DFT results

ωB97M-V//ωB97X-D3(BJ) predicts that the polar dissociation of an isolated SbF2Cl molecule to SbF2⁺ and Cl⁻ by electron impact (remark: not checked against measurements) has a 0 K thermochemical limit for the reaction of 8.67 eV.
DFT-PBEsol gives H randomly substituted for C in cubic CTi [Fm-3m] (C-site fraction 24%, overall site fraction 12.0/100) a mass per unit volume of 4.80 g/cm³ and a volumetric strain with respect to the ideal crystal with an equal number of sites (error bar of at least 0.5 percentage points) of -0.3 %.